Simulation summary

With vdW-DF, we obtain for SnSiGeO6 [P1] a mixing enthalpy with respect to C2 SnGe2O6 and C2 SnSi2O6 of 7.725 meV per atom.
Calculations on Fe2CoNi(110) [Pmmm] (thickness t = 7.9 Å) with DFT-LDA yield a surface energy σ of 2.88 J m-2.
Calculations on AlGaN2 [R-3m] with DFT (PBE) yield a calculated maximum bandgap in the neighbourhood of the Fermi energy of 2.199 eV and a calculated highest occupied to lowest unoccupied eigenvalue gap of 2.199 eV.
Calculations on rock-salt MnO(001) [Fm-3m] (thickness t = 11.1 Å) with DFT-LDA (remark: not the ground state) yield a WF of 2.83 eV.
With MEAM (force field), we obtain for V_Fe^0 in Fe [I4/mmm] (32-atom supercell, referenced to the pure elements) a defect formation enthalpy ΔH_f of 1.92 eV. When Fe (α, Im-3m) is measured, the vacancy formation energy is 1.61 eV.
With revPBE, we obtain for CdTe a calculated direct band gap of 0.745 eV. As measured, it has a band gap of 1.5 eV (zinc blende).
With DFT (PBEsol), we obtain for the (110) surface of InBi [F-43m] (11.8 Å film) a WF of 4.11 eV.
With WC, we obtain for Mo_Ta in TaNbCo6 [Fm-3m] (site fraction 1/4) an electronic DOS in a window of about ±0.4 eV centered on the Fermi energy of 1.031 states/eV per atom.
With DFT (PBE), we obtain for Ge3C [P3m1] (remark: doubtful: it includes the strain energy of another functional's geometry) a ΔE_f of 0.61 eV atom⁻¹.
With DFT (PBEsol), we obtain for Pt6CoNiSi8 [Cm] a theoretical density of 11.14 g/cm³, an average nearest-neighbor distance ⟨d_NN⟩ of 2.353 Å, a lattice parameter a of 11.75 Å, a cell parameter along the b axis of 7.070 Å, a c lattice constant of 5.431 Å and a conventional unit-cell parameter β of 90.22 degrees.
Calculations on the (110) surface of Heusler LuCu2In [Fm-3m] (6.8 Å film) with PBE+D3(BJ) yield an electronic DOS in a window of about ±0.2 eV centered on the Fermi energy of 0.579 states/eV per atom.
With MACE-MPA-0 (machine-learned potential), we obtain for KNa5Au2O2 [I4/mmm] a volume per atom of 21.7 A^3/atom.
With DFT (PBEsol), we obtain for Hf2PtNiSn2 [R3m] a Debye temperature derived from elastic moduli of 309.2 K.
Calculations on LiCuHf2Se5 [Cmcm] with DFT-LDA (remark: doubtful: it includes the strain energy of another functional's geometry) yield a ΔE_f of -1.14 eV atom⁻¹.
Calculations on Cd2HfSiO6 [Cm] with MACE-MPA-0 (machine-learned potential) yield a ΔE_f of -2.24 eV atom⁻¹.
Calculations on Si4Sn3Ge [Pm] with DFT (PBEsol) yield a shear modulus (VRH average) of 37.31 GPa, an aggregate Young's modulus Y (VRH) of 92.57 GPa, a highest phonon frequency at q = 0 for the cell used in the calculation of 444.6 1/cm and a mixing enthalpy with respect to Pm SiGe and Pm SiSn of -5.341 meV per atom.
Calculations on Ga_Si in A15 Cr3Si (site fraction 1/8) with optB86b-vdW (remark: doubtful: it includes the strain energy of another functional's geometry) yield an energy of substitution of 1.11 eV.
Calculations on WMoS4 [P-6m2] with PBE+D3(BJ) yield a volume per atom of 17.4 A^3/atom.
Calculations on PtRu2GaAl2(100) [Cmmm] (thickness t = 8.5 Å) with DFT-LDA yield a WF of 4.93 eV.
With HSE06 hybrid DFT, we obtain for As_Se in Li3LaCSe [Cm] (site fraction 1/4) (remark: doubtful) a cell spin magnetic moment of 0.251 μ_B and a maximum atom-resolved spin moment of 0.077 μ_B.
With DFT (PBEsol), we obtain for rock-salt CaS [Fm-3m] a speed of sound (longitudinal, polycrystalline) of 6.621 km s⁻¹, a S-wave velocity of the polycrystalline material of 3.964 km s⁻¹ and a Debye temperature derived from elastic moduli of 463.8 K.
With HSE06@PBE, we obtain for a two-dimensional (2D) nanosheet of SiSSe [P3m1] (3-layer stack) a calculated energy gap of 0.92 eV.
Calculations on CoAuSi2 [Pmn21] with r2SCAN meta-GGA yield an electronic DOS in a window of about ±0.2 eV centered on the Fermi energy of 0.352 states/eV per atom.
With DFT (PBE), we obtain for the (100) surface of CaBe2Ge2 [P4/nmm] (8.1 Å film) (remark: doubtful: the k-mesh, or the interpolation on it, may be too coarse) an electronic DOS in a window of about ±0.2 eV centered on the Fermi energy of 0.291 states/eV per atom.
With DFT (PBE), we obtain for a two-dimensional (2D) nanosheet of YCl a lattice parameter a of 3.740 Å, an average nearest-neighbor distance ⟨d_NN⟩ of 2.781 Å, a thickness between the outermost atoms of 6.350 Å and an average distance from Cl to its 3 nearest neighbors of 2.781 Å.
With DFT (PBEsol), we obtain for V_O^0 (4-fold site) in Zr3TiO8 [I-42m] (24-atom supercell, referenced to the pure elements) a defect formation enthalpy ΔH_f of 5.68 eV.
With non-SCC DFTB (tight binding), we obtain for the (110) surface of stishovite (SiO2) [P42/mnm] (12.0 Å film) a surface energy σ of 0.66 J m-2. In experiments on SiO2 (amorphous), the mean surface energy is 0.259 J/m² (296 K, surface enthalpy, dried precipitated silica gel, heat of solution calorimetry).
With DFT (PBEsol), we obtain for Mo_Cr in TiCrN2 [P4/mmm] (with 25% molybdenum) a lattice parameter a of 2.950 Å, a c lattice constant of 4.170 Å, an average of the 6 shortest interatomic distances from the doping site of 2.138 Å and a lattice volume change on a per-atom basis of 1.597 %.
With r2SCAN meta-GGA, we obtain for V_Ti^0 in Zr2TiN3 [I4/mmm] (30-atom supercell, referenced to the pure elements) a defect formation enthalpy ΔH_f of 1.82 eV.
With PET-OMAD-S (machine-learned potential), we obtain for Mo substituting for W in NbWSSe3 [P3m1] (1 in 4) (remark: doubtful: it includes the strain energy of another functional's geometry) an energy of substitution of -0.38 eV.
Calculations on corundum-type In2O3(0001) (thickness t = 4.9 Å) with r2SCAN meta-GGA yield a valence band maximum below the vacuum level of 5.78 eV. Experiment gives In2O3 (Ia-3) an ionisation energy of 8.15 eV.
With MACE-MPA-0 (machine-learned potential), we obtain for Pb_Sn^0 in PbSnO3 [R3c] (30-atom supercell, referenced to the pure elements) a defect formation enthalpy ΔH_f of 2.46 eV.